DFT results

When the gas-phase reaction Co(MeCp)(C2H4)2 → Co(C2H4)2 + MeCp is calculated with a collision-limit estimate on CCSD(T)//PBE0-D3(BJ) (remark: not checked against measurements; a large T1 diagnostic; the program warned about an electronic state), the log10(k∞,max/s⁻¹) at 200 °C is -16.7, the log10(k∞,max/s⁻¹) at 300 °C is -10.1 and the log10(k∞,max/s⁻¹) at 400 °C is -5.5. We ran r2SCAN on a Zn atom (bonded to 5 O; to 4 O without the defect; 3.18 Å from the defect) at interstitial H (charge +1; as a hydroxyl; nearest metals Zn at 2.2 Å, In at 2.6 Å, Ga at 2.7 Å, In at 2.8 Å and Ga at 2.9 Å) in non-crystalline InGaZnO4 (remark: not checked against measurements; a learned potential made the glass; without the cell's charged background, about 0.2 eV higher per unit of positive charge; with the core hole its sign may differ) and found that its initial-state ΔBE(Zn 1s) vs. the Zn mean in the defect-free film is 0.20 eV and its Zn 1s binding energy shift in the initial-state approximation, relative to the same atom without the defect is -0.07 eV. When the reaction Cl* + AsH3 → AsH2* + HCl on Si(100) (2×1) reconstructed surface with every dimer atom capped by one Cl (1.18 nm² supercell) is calculated with r²SCAN+rVV10 (remark: not checked against measurements), the E(separated products) − E(separated reactants) is 0.32 eV. We ran rev-vdW-DF2 on CH2CHCH adsorbed on Si-terminated tetragonal WSi2(112) (remark: this method missed its lab check) and found that its formation energy (reference species: CH4(g), H2(g)) is 2.29 eV. When tris(cyclopentadienyl)lanthanum adsorbed on amorphous Si3N4 with 4.3 NH2 and 4.3 NH per nm² (1.16 nm² cell, gas at 10 Pa) is calculated with transition-state theory on ωB97M-V//r²SCAN+rVV10 (remark: not checked against measurements; one patch of a glass that a learned potential made; the slab has a lower form), the base-10 logarithm of the equilibrium fractional coverage of the intact adsorbate at 250 °C, without reactions is -0.1. When interstitial H near the interface of SiO2 on Si0.75Ge0.25(001) strained to Si (8.3 Å into the Si0.75Ge0.25 from interface 1, bonded to 1 Ge + 1 Si at charge +1, bonded to 1 Si at charge -1, Fermi level at the VBM of Si0.75Ge0.25, against H2 molecules) is calculated with HSE06 (remark: one site in one model; not checked against measurements), the E_f (q = +1) is 1.10 eV, the E_f (q = 0) is 1.77 eV and the E_f (q = -1) is 2.02 eV. We ran rev-vdW-DF2//r²SCAN+rVV10 on the ligand transfer F* + HCl → Cl* + HF, which hands Cl to a top Sc atom (originally bonded to 5 F) on fivefold-coordinated site on ScF3(100) (1.62 nm² surface cell) (remark: not checked against measurements) and found that its energy of reaction between the separated reactants and the separated products is 0.13 eV, its reaction energy with products still adsorbed, relative to the separated reactants is -0.34 eV and its reaction energy of the product desorption step is 0.47 eV. We ran binary-encounter-Bethe (BEB) theory on Hartree-Fock orbitals with an ωB97M-V threshold on gaseous BH2 (name: boron dihydride) (remark: not checked against measurements) and found that its σ_max (total electron-impact ionization) is 3.08 Å² and its electron energy E_max at peak ionization cross section is 62 eV. When the gas-phase dissociative electron attachment e⁻ + HfCpF → HfF⁻ + Cp is calculated with B2GP-PLYP-D3(BJ)//ωB97X-D3(BJ) (remark: not checked against measurements), the 0 K thermochemical threshold energy is 4.36 eV. We ran HSE06//r²SCAN+rVV10 on HCl-treated Al2O3(0001) (alpha phase, bare before treatment, 10.2 molecules adsorbed per nm²) (1.37 nm² surface cell) (remark: a rebuilt layer, which a real surface needn't reach) and found that its highest occupied energy level in the top half of the slab with respect to vacuum is -8.87 eV and its CBM of the slab's upper half vs. vacuum is -2.07 eV. When a Cl atom (bonded to Zr, and to Al of the surface; one of 4 alike) of intact adsorbed ZrCl4 on bare AlN(10-10) (coverage 1.08 per nm²) is calculated with HSE06 ΔSCF on r²SCAN+rVV10 geometries (remark: its lab check passed, but had no case like this), the Cl 2p3/2 binding energy (referenced to the vacuum level of the adsorbate-free surface, calibrated to one measured line) is 204.39 eV. When the ISF lying in the (111) plane of C (No. 227) is calculated with PBEsol on r²SCAN geometries, the planar fault energy is 250 mJ/m². We ran r²SCAN-D4//PBE0-D3(BJ) on the gas-phase reaction GeCl2(NMe3) → GeCl2 + NMe3 (remark: not checked against measurements) and found that its reaction enthalpy for bond cleavage at 298 K is 112.7 kJ mol⁻¹. We ran r²SCAN+rVV10//rev-vdW-DF2 on the fragmentation of adsorbed Al(CH3)F2 into AlF2 and CH3 adspecies on Al-terminated Al3Ta(110) (remark: the same calculation in rev-vdW-DF2 missed its lab check) and found that its Ea from the adsorbed reactant is 1.04 eV and its transition-state energy relative to the gas-phase reactant is -1.33 eV. When the gas-phase dissociative electron attachment e⁻ + GeHBr3 → GeBr3 + H⁻ is calculated with B2GP-PLYP-D3(BJ)//ωB97X-D3(BJ) (remark: not checked against measurements), the 0 K thermochemical threshold energy is 2.57 eV. When Ce-substituted Pca2₁ Hf0.5Zr0.5O2, 25% of cation sites (zero stress, single Hf12Zr12Ce8O64 SQS, single domain, axis 1 ∥ long axis, axis 3 ∥ P (fluorite reference)) is calculated with LDA (remark: not checked against measurements; the polar phase is strongly distorted), the elastic stiffness constant C44 is 72 GPa, the elastic stiffness constant C55 is 69 GPa and the elastic stiffness constant C66 is 98 GPa. When gaseous VO (name: vanadium monoxide) is calculated with CCSD(T)//ωB97X-D3(BJ) (remark: not checked against measurements; spin-contaminated), the AEA is 1.20 eV and the anion vertical electron detachment energy (VEDE) is 1.20 eV. We ran transition-state theory on r²SCAN+rVV10 on the reaction O-H* + Ru(tmm)(CO)3 → O-Ru(CO)3(tmm·H)* (Ru(tmm)(CO)3 = tricarbonyl(trimethylenemethane)ruthenium) at a full inhibitor layer of butyltrihydroxysilane (bound by Si(nBu)(OH)3 + H* → SiC4H11O2* + H2O; 2.8 per nm²), less one molecule per cell, on amorphous SiO2 with 4.1 OH per nm² (1.45 nm² cell, gas at 10 Pa) (remark: not checked against measurements; one patch of a glass that a learned potential made; the product can fall back, so it assumes a further step that takes 1 s; the slab has a lower form; with estimated vibrations) and found that its log10 of net reaction events per site per second at 150 °C, disregarding competing reactions is -7.4, its log10 of net reaction events per site per second at 250 °C, disregarding competing reactions is -8.7 and its log10 of net reaction events per site per second at 350 °C, disregarding competing reactions is -9.6. When the aqueous conversion of [HfCl2(H2O)5]²⁺ (pentagonal bipyramidal, singlet) to [HfCl2(H2O)6]²⁺ (dodecahedral, singlet) (reaction balanced with liquid water) is calculated with ωB97M-V/SMD//B3LYP-D4 with 12 explicit outer waters and a learned potential's vibrations (remark: not checked against measurements; unsure by about 10 kJ/mol), the standard free energy change ΔG° at 25 °C is 7.0 kJ mol⁻¹. We ran PBE0-D3(BJ) on gaseous As(OMe)3 and found that its shortest As-O bond length (center to ligand) is 1.757 Å, its max. As-O bond length (central atom to ligand) is 1.790 Å, its intrinsic atomic orbital (IAO) charge of the central As atom is 1.25 e and its Bader partial charge on the As centre is 1.81 e. We ran transition-state theory on rev-vdW-DF2//r²SCAN+rVV10 on the reaction O-H* + Ru(tmm)(CO)3 → O-Ru(CO)3(tmm·H)* (Ru(tmm)(CO)3 = tricarbonyl(trimethylenemethane)ruthenium) at a full inhibitor layer of butanal (bound by butanal + H* → C4H9O*; 3.0 per nm²) on m-ZrO2(-111) hydroxylated with 4.5 bridging OH nm⁻² (1.33 nm² supercell, gas pressure 10 Pa) (remark: not checked against measurements; from a constrained structure, not a true saddle; the product can fall back, so it assumes a further step that takes 1 s; the true top may be higher; with estimated vibrations) and found that its log10 of net reaction events per site per second at 150 °C, disregarding competing reactions is -27.1, its log10 of net reaction events per site per second at 250 °C, disregarding competing reactions is -24.5 and its log10 of net reaction events per site per second at 350 °C, disregarding competing reactions is -22.7. We ran r²SCAN+rVV10 on a hydroxylated bixbyite In2O3(111) slab with 3.4 OH_br per nm² plus 1.1 adsorbed HCl per nm² (1.78 nm² surface cell) (remark: a rebuilt layer, which a real surface needn't reach) and found that its mean Bader charge before modification of surface In bonded to 1 Cl of the added atoms is 1.94 e, its average Bader charge on surface In atoms with 1 added Cl, after surface modification is 1.93 e, its mean interatomic distance, prior to modification, along the In–O back bonds that stay intact, for surface In binding 1 added Cl is 2.188 Å and its avg. In-O back bond length, modified surface, intact bonds, surface In with 1 added Cl is 2.192 Å. When the reaction [C6H6N]* + HfCp2Cl2 → Cl* + [C6H6N]Hf(C5H5)2Cl (HfCp2Cl2 = dichlorobis(cyclopentadienyl)hafnium) at a full inhibitor layer of aniline (bound by aniline + OH* → C6H6N* + H2O; 4.2 per nm²), less one molecule per cell, on OH-terminated amorphous HfO2 (6.7 OH nm⁻²) (1.19 nm² supercell, gas pressure 10 Pa) is calculated with transition-state theory on HSE06-D3(BJ)//r²SCAN+rVV10 (remark: not checked against measurements; from a constrained structure, not a true saddle; one patch of a glass that a learned potential made; with estimated vibrations), the log10 of net reaction events per site per second at 150 °C, disregarding competing reactions is -15.4, the log10 of net reaction events per site per second at 250 °C, disregarding competing reactions is -12.6 and the log10 of net reaction events per site per second at 350 °C, disregarding competing reactions is -10.6. When Rh-doped Mo(110) (one substitutional dopant, site 2.1 Å below the surface) is calculated with rev-vdW-DF2, the Rh height above the topmost atoms of the clean surface is -2.18 Å, the Rh offset from the lattice site is 0.06 Å, the d_min(Rh–Mo) is 2.73 Å, the Bader net atomic charge Q(Rh) is -0.82 e and the Δr_max (host atoms) is 0.11 Å. When thermal ALD of IrAl on Al/Ir-terminated IrAl(110) from IrCp(CO)2, then Al(N(CH3)2)3, then H2 (doses: 10 Pa for 2 s then 100 Pa for 10 s then 100 Pa for 10 s, with 5 s purges) is calculated with a mean-field microkinetic model on rev-vdW-DF2 (worse than guessing on published processes) (remark: this model missed its lab check; the model has no sink for the precursor's carbon, so any that stays limits growth; rests on which adsorbates are assumed to crowd each other; the precursor may go on decomposing, so the real window may end far lower; the film may be impure; near this end, the cycles swing, perhaps falsely, and their mean is taken), the lower limit of the ALD temperature window (scanned from 50 to 400 °C) is 300 °C. When an isolated neutral Ga–Br atom pair (lowest electronic state obtained, classical binary collision, repulsive part of the potential only, energy in the centre-of-mass frame) is calculated with scalar-relativistic Hartree-Fock (remark: not checked against measurements), the elastic momentum-transfer cross section Qm at 100 eV is 3.98 Å², the elastic momentum-transfer cross section Qm at 300 eV is 2.44 Å², the elastic momentum-transfer cross section Qm at 1000 eV is 1.37 Å² and the elastic momentum-transfer cross section Qm at 3000 eV is 0.710 Å². We ran transition-state theory on ωB97M-V//r²SCAN+rVV10 on PH3 adsorbed on Ge(100) (2×1) reconstructed surface with every dimer atom capped by one H (1.28 nm² supercell, gas pressure 10 Pa) (remark: not checked against measurements) and found that its base-10 logarithm of the equilibrium fractional coverage of the intact adsorbate at 250 °C, without reactions is -7.8. When the reaction O-H* + SiHCl3 → O-SiHCl2* + HCl on a-Si2N2O (NH2: 1.7 nm⁻², OH: 3.4 nm⁻², NH: 3.4 nm⁻²) (1.18 nm² supercell, gas pressure 10 Pa) is calculated with transition-state theory on HSE06-D3(BJ)//r²SCAN+rVV10 (remark: r2SCAN+rVV10 missed its lab check on sticking probabilities; includes a surface proton's move; its edge-sharing tetrahedra may be unusually reactive; one patch of a glass that a learned potential made; the slab has a lower form), the Arrhenius activation energy Ea with the adsorbed state as initial state, T = 250 °C is 0.23 eV and the log10 k_fwd (k_fwd in s⁻¹, adsorbed reactant) at 250 °C is 10.2. We ran rev-vdW-DF2 on N2 on unpassivated, bare Ru(0001) (adsorbed as the whole molecule, 0.99 per square nanometre) and found that its shortest N(adsorbate)-Ru(surface) bond length is 1.98 Å. When tricarbonyl(2,3-dimethylbutadiene)ruthenium adsorbed on a full inhibitor layer of 3-hexyne (bound by hexyne → C6H9* + ½ H2; 2.8 per nm²) on bare TiN(100) (1.78 nm² cell, gas at 10 Pa) is calculated with transition-state theory on optB88-vdW//r²SCAN+rVV10 (remark: not checked against measurements; its electronic state is in doubt; with estimated vibrations), the base-10 logarithm of the equilibrium fractional coverage of the intact adsorbate at 250 °C, without reactions is -8.3. We ran DLPNO-CCSD(T)/CBS//B3LYP-D4 plus ωB97M-V/SMD solvation on the aqueous cleavage of the Si-F bond of SiH2(SiH3)-F (a cluster model of silicon after a halogen's etch) by water (3 further explicit waters, in pure water, associative path) (remark: this method missed its lab check; the change with temperature is unreliable) and found that its decadic logarithm of the Eyring–Polanyi rate per bond in s⁻¹ at 80 °C in neat water is -0.8 and its decadic logarithm of the Eyring–Polanyi rate per bond in s⁻¹ at 160 °C in neat water is 0.2. When an O atom (bonded to 3 Ga; 3.42 Å from the defect) at an O vacancy holding two H (charge +2; as one H on metal and a hydroxyl; the missing O was bonded to 3 Ga; nearest metals Ga at 2.0 Å, Ga at 2.2 Å, Ga at 2.6 Å, Ga at 3.2 Å and Ga at 3.4 Å) in amorphous In-Ga oxide (In:Ga = 1:5) is calculated with LAK on r²SCAN geometries (remark: such values missed their lab check; a learned potential made the glass), the ¹⁷O QCC (C_Q) is 3.41 MHz.